Calculated properties

We ran DFT-LDA on the neutral As vacancy (site 1 of 4) in monoclinic Al<sub>5</sub>PAs<sub>4</sub> (Cm, no. 8) (periodic cell with 30 atoms) (remark: doubtful) and found that its total spin magnetic moment of the cell is 0.317 μB and its maximum site-projected spin moment is 0.026 μB.